Computed values

Q: What does r2SCAN with semicore states give for an O atom (bonded to 2 Ga and 1 Zn at 1.81 to 2.03 Å) in amorphous In-Ga-Zn oxide (In:Ga:Zn = 1:1:2) (defect-free, quenched sample 1) (remark: such values missed their lab check; a learned potential made the glass)?
A: The ¹⁷O C_Q is 5.46 MHz.

Q: What does DFT (r2SCAN) give for an O atom (of a hydroxyl; neighbours Ga at 1.89 Å (which has 4 O), Zn at 2.14 Å (4 O), Zn at 2.43 Å (4 O); H at 0.980 Å; 0.98 Å from the defect) at interstitial H (charge -1; as a hydroxyl; nearest metals Ga at 2.3 Å, Ga at 2.4 Å, Ga at 2.7 Å, Zn at 2.7 Å and Zn at 2.7 Å) in amorphous InGaZnO4 (remark: such values missed their lab check; a learned potential made the glass; the structure isn't a minimum in HSE06; it may ionize in a larger cell; metals trap two of the electrons, and in HSE06 such forms are almost never as stable as charge +1; includes a lasting rearrangement of the glass)?
A: The ¹⁷O C_Q is -5.46 MHz and the ηQ is 0.67.